Within r2SCAN, Na3GaS3 in P21/c is found to have a hull distance of 0.0 meV atom⁻¹, an atomisation energy per atom of 3.36 eV atom⁻¹ and a D_calc of 2.51 g/cm3.